Computed values

Compound	Symmetry	Method	Formation energy [eV/atom]
Zn2Ir	#123	r²SCAN	-0.27